DFT results

BaAlSiF [P4/nmm]
functional: GGA-PBEsol
remark: without LO-TO splitting
top zone-centre optical mode: 383 1/cm

Na2S4SnZr [No. 10]
functional: AM05
cell volume per atom: 21.7 Å^3/atom

BHf4N [No. 65]
functional: LDA (VWN)
average DOS within approximately ±0.2 eV of the Fermi level: 0.605 states/eV per atom

CaCoP2Rh [No. 119]
functional: DFT-LDA
cell volume per atom: 14.1 Å^3/atom

CuAu-ordered CuInS2 [P-4m2], +3% biaxial strain in the (110) plane
functional: HSE
frequency of the lowest Γ-point optical mode (negative values denote imaginary frequencies): 68.54 1/cm

Co2FeMn3Ni2 [No. 21]
functional: GGA-PBEsol
remark: doubtful
calculated band gap Eg: 0.00 eV

Ag2GeHgSTe3 [No. 8]
functional: HSE
formation energy from the elements: -0.21 eV/atom

AgZnPO4 [I-4]
functional: revM06
calculated smallest valence-to-conduction band gap at the same k-point: 6.370 eV

ordered Cd0.5Hg0.5Se0.75Te0.25 [No. 160]
functional: vdW-DF3-opt1
remark: doubtful: it includes the strain energy of another functional's geometry
formation energy from the elements: -0.29 eV/atom

K2Li3I5 [C2/m], +3.6% shear strain between [001] and [010]
functional: r²SCAN
calculated band gap Eg: 4.64 eV

Hf4Mo [No. 166]
functional: GGA-PBEsol
average DOS within approximately ±0.2 eV of the Fermi level: 0.876 states/eV per atom
Voigt–Reuss–Hill shear modulus: 50.40 GPa
VRH Young's modulus: 133.7 GPa
c11: 198.4 GPa
c12: 91.21 GPa
c13: 84.52 GPa

Ga2S2Te [Cc]
functional: GW (G0W0@PBEsol)
calculated band gap Eg: 2.77 eV

CaCoGaLa [No. 216]
functional: HSE
remark: not the ground state
formation energy from the elements: -0.35 eV/atom

orthorhombic lanthanum tantalate, (010) biaxial strain, ε = -2.4%
functional: RS-DDH+SOC
calculated smallest valence-to-conduction band gap at the same k-point: 5.655 eV

Ba2Ge [No. 225]
functional: GGA-PBEsol
calculated band gap Eg: 0.00 eV

Hf3ScP4 [P3m1]
functional: SevenNet-l3i5 (machine-learned potential)
frequency of the lowest Γ-point optical mode (negative values denote imaginary frequencies): 63.52 1/cm

Br4HgLi2 [No. 121]
functional: GGA-PBEsol
frequency of the lowest Γ-point optical mode (negative values denote imaginary frequencies): 43.36 1/cm
ε∞ (isotropic average): 3.608
long-wavelength index of refraction (isotropic average): 1.900
birefringence Δn (ne − no): 0.015

Cd8S6SeTe [R3m], -1% uniaxial strain along [0001]
functional: GGA-PBEsol
cell volume per atom: 26.1 Å^3/atom

strontium hexafluoroplumbate [No. 166]
functional: LDA+U
frequency of the lowest Γ-point optical mode (negative values denote imaginary frequencies): -113.4 1/cm

B4 magnesium sulfide, starting prototype: wurtzite
functional: WC
remark: doubtful: it includes the strain energy of another functional's geometry
total energy with respect to the P42/mnm structure: -41.59 meV per atom

CaHgTe4Zn2 [No. 82]
functional: GGA-PBEsol
cell volume per atom: 32.9 Å^3/atom

Mo2TaW3 [No. 35]
functional: r2SCAN+SOC
average DOS within approximately ±0.2 eV of the Fermi level: 0.416 states/eV per atom

Cu2ZnSiSe4 [I-42m]
functional: HSE
calculated band gap Eg: 1.57 eV
observed: Cu2ZnSiSe4 (wurtz-stannite, Pmn21): band gap = 2.2 eV (indirect, E parallel to c, extrapolated to 0 K)

ordered Hg0.4Zn0.6Se [No. 160]
functional: r²SCAN
formation energy from the elements: -0.58 eV/atom